Relaxed structures from a DFT study of S on O's site next to Zr on Si's site in SiO2 (P3221)

They can include metastable forms and reference structures, such as a clean host or a free molecule. Learned potentials proposed many of the starting structures, and made any amorphous part.

A periodic cell (O95SSi47Zr, charge +2), relaxed in r2SCAN:
144
Lattice="-12.2978 4.2601 0 -2.4596 -12.7802 0 7.3787 4.2601 10.8319" pbc="T T T"
Si -8.422 -6.352 0.03
Si -3.706 -6.199 0.058
Si -1.136 -2.023 0.059
S -2.441 -11.01 0.205
O -2.173 -6.022 0.528
O -6.926 -6.245 0.587
O -11.65 -5.879 0.65
O -9.522 -1.972 0.641
O -4.618 -1.717 0.607
O -7.144 2.646 0.646
O -4.988 -9.826 0.848
O -12.044 2.636 0.776
O -12.094 -2.652 0.995
O -9.573 1.814 1.012
O -4.779 1.737 1.087
O -7.036 -2.508 1.185
O -2.185 -2.502 1.183
O -9.345 -6.799 1.273
O -4.531 -6.757 1.326
Si -3.904 -10.602 1.733
Si -1.199 -6.511 1.725
Si -8.493 -2.357 1.842
Si -3.656 -2.258 1.788
Si -10.951 2.031 1.802
Si -6.189 2.043 1.798
Si -10.818 -6.566 1.887
Si -6.038 -6.597 1.899
O -1.918 0.721 2.217
O -11.436 -7.948 2.423
O -1.727 -7.879 2.375
O -4.2 -3.644 2.401
O -11.431 0.59 2.352
O -6.745 0.659 2.404
O -8.982 -3.743 2.5
O -6.547 -7.939 2.631
O -1.039 -5.373 2.84
O -3.433 -9.751 2.99
O -6.085 -5.387 2.965
O -8.492 -1.208 2.973
O -3.588 -1.163 2.983
O 1.523 -1.212 3.043
O -6.047 3.119 2.995
O -10.836 -5.506 3.092
Si -0.094 -4.248 3.515
Si -2.652 0.036 3.505
Si -2.555 -8.539 3.592
Si -5.087 -4.284 3.589
Si -7.57 -0.039 3.6
Si -7.586 -8.552 3.715
Si -9.944 -4.298 3.68
Si -9.83 4.204 3.659
O -0.991 -3.057 4.129
O -3.574 -7.481 4.241
O -10.947 -3.142 4.189
O -8.528 -7.387 4.321
O -5.969 -3.149 4.315
O -8.531 1.034 4.321
O -3.571 1.113 4.278
O 1.529 1.094 4.286
O -1.509 -0.503 4.51
O -1.534 -9.131 4.686
O -4.099 -4.939 4.685
O 0.782 -4.891 4.704
O -6.538 -0.624 4.708
O -8.861 3.577 4.811
O -9.043 -4.849 4.897
O -4.321 3.534 4.945
Si -1 -1.861 5.209
Si 1.304 -6.272 5.344
Si -3.589 -6.311 5.356
Si -6.043 -1.983 5.414
Si 1.413 2.275 5.38
Si -8.523 -6.26 5.485
Si -8.517 2.144 5.487
Si -3.668 2.169 5.495
O -2.089 -6.115 5.902
O -9.502 -1.804 5.921
O 0.426 -1.62 5.91
O -7.018 -6.05 6.018
O -4.596 -1.722 6.119
O -2.2 2.476 6.084
O 2.845 2.514 6.069
O -7.079 2.109 6.242
O -2.009 -2.262 6.411
O 0.338 1.848 6.514
O -4.552 -6.76 6.573
O 0.361 -6.729 6.573
O -7.054 -2.404 6.603
O 2.745 -2.508 6.656
O -4.572 1.538 6.716
O -7.008 6.051 6.714
Si -1.139 -6.538 7.134
Si -8.561 -2.252 7.139
Si -3.444 -2.3 7.074
Si -6.008 -6.47 7.196
Si 1.262 -2.174 7.181
Si -1.094 2.084 7.185
Si 3.797 2.044 7.284
Si -6.003 1.852 7.392
O -3.741 -3.782 7.625
O -1.61 -7.914 7.833
O 0.616 -3.527 7.768
O -9.028 -3.597 7.872
O -1.531 0.665 7.869
O 3.268 0.665 7.939
O -4.072 4.976 7.932
O -1.209 -5.361 8.239
O 3.676 -5.287 8.228
O -5.911 -5.23 8.242
O 1.31 -1.057 8.349
O -3.353 -1.221 8.397
O -6.397 0.52 8.406
O -5.935 3.12 8.369
O -1.075 3.182 8.361
O 3.798 3.213 8.402
Si -4.832 -4.168 8.775
Si -0.297 -4.222 8.9
Si 2.346 -8.489 9.046
Si -2.319 -0.063 9.016
Si 2.249 0.063 9.038
Si -4.969 4.236 9.037
Si -0.128 4.329 9.003
Si 4.473 -4.262 9.114
O -5.468 -2.693 9.083
O -1.225 -3.109 9.621
O 1.308 1.229 9.631
O -1.038 5.538 9.562
O 3.626 -3.059 9.69
O -3.545 0.818 9.727
O 1.536 -7.308 9.776
Zr -5.019 -0.997 9.869
O -5.867 5.279 9.85
O -3.963 3.453 10.038
O 0.612 -4.867 10.053
O -4.129 -4.741 10.103
O 5.747 3.552 10.12
O -1.469 -0.646 10.23
O 0.722 3.708 10.23
O 3.099 -0.582 10.262
O 5.203 -5.105 10.414
Si -1.167 6.636 10.742
Si 1.142 -6.16 10.829
Si -3.577 2.12 10.811
Si 1.287 2.319 10.828

A periodic cell (O95SSi47Zr, charge +1, net moment 1 μB), relaxed in r2SCAN:
144
Lattice="-12.2978 4.2601 0 -2.4596 -12.7802 0 7.3787 4.2601 10.8319" pbc="T T T"
Si -1.105 -1.882 0.003
Si -11.018 -1.966 0.091
Si -6.043 -2.028 0.057
O -2.129 -6.309 0.464
O -11.929 2.786 0.499
O -4.608 -10.309 0.579
O -12.014 -6.02 0.629
O -7.085 -6.006 0.624
O -4.567 -1.858 0.736
O -9.558 -1.715 0.725
O -7.045 2.532 0.669
O -4.624 -6.874 1.066
O -9.545 -6.787 1.139
O -4.598 1.747 1.097
O -9.52 1.776 1.083
O -2.174 -11.052 1.154
O -7.07 -2.481 1.209
O -12 -2.538 1.251
O -1.987 -2.398 1.355
Si -10.984 2.099 1.641
Si -1.244 -6.827 1.72
Si -6.035 -6.495 1.746
Si -3.644 -10.826 1.769
Si -11.006 -6.547 1.776
Si -6.024 2.009 1.807
Si -8.531 -2.242 1.854
Si -3.545 -2.15 1.917
O 0.528 -3.519 2.026
O -1.709 -8.243 2.321
O -11.553 -7.928 2.402
O -1.715 0.569 2.416
O -6.573 -7.798 2.513
O -9.04 -3.638 2.479
O -6.547 0.626 2.462
O -3.706 -3.624 2.624
O -5.807 -5.271 2.783
O -1.503 -5.772 2.919
O 1.385 -1.206 2.941
O -3.652 -9.774 2.998
O -10.913 -5.443 2.952
Zr -1.151 -3.886 2.95
O -8.443 -1.124 3.019
O -5.911 3.123 2.97
O -3.568 -1.044 3.072
Si -2.65 -8.659 3.584
Si -7.523 -8.46 3.635
Si -9.997 -4.296 3.599
Si -4.889 -4.262 3.614
Si -7.478 0.015 3.637
Si -10.002 4.23 3.583
Si -2.64 0.152 3.676
O -3.533 -7.453 4.193
O -8.535 -7.356 4.234
O -10.991 -3.166 4.21
O -5.789 -3.054 4.165
O 1.321 1.076 4.232
O -3.588 1.332 4.212
O -8.4 1.161 4.286
O -1.522 -2.805 4.481
S 0.917 -4.425 4.668
O -9.043 3.655 4.745
O -1.724 -9.219 4.78
O -4.088 -4.971 4.804
O -9.087 -4.873 4.805
O -6.556 -0.631 4.796
O -1.734 -0.309 4.938
O -4.146 3.782 4.855
Si -3.601 -6.392 5.407
Si 1.37 -6.371 5.417
Si -8.561 -6.268 5.428
Si -5.973 -2.007 5.393
Si 1.264 2.177 5.414
Si -8.519 2.296 5.43
Si -3.619 2.382 5.453
Si -1.247 -1.695 5.616
O -7.083 -6.06 6.042
O -9.435 -1.998 5.992
O 2.734 2.425 6.03
O -2.151 -6.143 6.063
O -4.546 -1.702 6.076
O 0.3 -1.616 6.061
O -7.079 2.562 6.101
O -2.154 2.576 6.101
O -4.635 -6.877 6.547
O -6.964 -2.649 6.503
O 0.343 -6.734 6.591
O 2.747 -2.444 6.577
O 0.271 1.681 6.59
O -4.609 1.841 6.609
O -7.084 6.013 6.608
O -2.098 -2.165 6.897
Si -6.073 -6.552 7.208
Si -1.132 -6.56 7.239
Si -8.415 -2.419 7.172
Si 1.285 -2.208 7.21
Si -1.172 1.992 7.248
Si 3.737 1.978 7.212
Si -3.644 -2.136 7.346
Si -6.073 2.043 7.254
O 0.721 -3.614 7.78
O -6.563 0.627 7.849
O -1.567 -7.965 7.889
O -8.952 -3.764 7.889
O -4.109 -3.582 7.87
O -1.773 0.634 7.88
O 3.24 0.602 7.887
O -4.169 4.899 7.936
O 3.927 -5.502 8.266
O -5.949 -5.397 8.327
O 3.774 3.138 8.341
O -1.093 -5.407 8.368
O 1.359 -1.156 8.433
O -6.038 3.141 8.445
O -1.009 3.079 8.437
O -3.742 -1.043 8.527
Si -7.523 -0.058 8.95
Si 2.262 -8.513 8.986
Si -5.043 -4.252 9.005
Si -0.167 -4.237 8.987
Si -2.682 0.045 9.084
Si 2.332 -0.033 9.057
Si -0.06 4.224 9.053
Si -5.099 4.276 9.096
O 1.359 -7.303 9.543
O 3.726 -3.226 9.517
O -1.097 -3.101 9.643
O -6.013 -3.144 9.661
O 1.424 1.103 9.748
O -3.561 1.219 9.733
O -0.979 5.402 9.654
O -6.028 5.429 9.777
O -4.079 -4.87 10.144
O 0.792 -4.834 10.148
O 3.299 -0.691 10.178
O -6.636 -0.643 10.169
O -1.711 -0.604 10.201
O 0.878 3.626 10.233
O -4.189 3.668 10.283
O 5.51 3.654 10.265
Si 3.746 -2.147 10.714
Si 1.305 -6.235 10.763
Si -6.093 -2.017 10.82
Si -1.169 -1.994 10.817
Si -1.087 6.538 10.795
